formula & space group & method & result \\
\hline
KCeTe2 & R-3m & r2SCAN+rVV10 & shortest Ce–Te distance 3.21 Å; shortest K–Te distance 3.51 Å \\
AgZr2TeO8 & C2/m & r2SCAN meta-GGA & modulus of elasticity in shear 69.9 GPa; Young modulus 187 GPa; lateral contraction ratio ν 0.34; calculated density 6.04 g cm⁻³; B 187 GPa; elastic anisotropy (universal index) 2.2 \\
Tl$_{3}$Pr$_{2}$NdTe$_{6}$ & #12 & r2SCAN+rVV10 shifted to the HSE06 gap & n$_{∞}$ 2.99; high-frequency relative permittivity 8.96; RI at 589 nm 3.55; optical anisotropy Δn in the long-wavelength limit 0.008; birefringence value (Δn) at λ = 589 nm 0.007; direct absorption edge (α = 1 μm⁻¹) 2.18 eV \\
ScV$_{6}$Sn$_{6}$ & #191 & r2SCAN meta-GGA & Bader partial charge averaged over Sc sites 1.48 e; Bader partial charge averaged over V sites 0.53 e; Bader partial charge averaged over Sn sites -0.77 e \\